Simulation summary

At the r2SCAN meta-GGA level, α-Ga2O3 (R-3c) with Sn on 6.25% of the Ga sites (2.6×10²¹ cm⁻³) (periodic array of neutral dopants, at the undoped r2SCAN lattice, no spin-orbit coupling) (remark: not checked against measurements) shows an E_F − E_C (undoped host with the same number of electrons in jellium) of 1.813 eV.
According to LAK on r²SCAN geometries, cubic BN (F-43m) with Ge on 6.25% of the B sites (5.3×10²¹ cm⁻³) (periodic array of neutral dopants, at the undoped r2SCAN lattice, no spin-orbit coupling) (remark: not checked against measurements) has an E_F − E_C (undoped host with the same number of electrons in jellium) of 1.112 eV.
At the HSE06 on r²SCAN geometries level, I-doped InGaZnO4 (R3m, 2.78% of O sites substituted, 1.4×10²¹ cm⁻³) (crystal with Ga and Zn in separate layers, periodic array of neutral dopants, site beside 1 Ga and 3 Zn, at the undoped r2SCAN lattice, no spin-orbit coupling) (remark: not checked against measurements) shows a Fermi level position above the conduction band edge of the undoped host in the rigid-band approximation (RBA) at the same electron count of 1.329 eV and a DOS at the Fermi level in the rigid-band approximation (undoped host, same electron density) of 2e+21 per eV per cm³.
At the r2SCAN meta-GGA level, cubic SrTiO3 (Pm-3m) with Nb at 6.25% of the Ti positions and a dopant density of 1.0 × 10²¹ /cm³ (periodic array of neutral dopants, at the undoped r2SCAN lattice, no spin-orbit coupling) (remark: not checked against measurements; forms that distort the whole host were lower) shows a Fermi energy E_F above the conduction-band minimum (CBM) of 0.159 eV.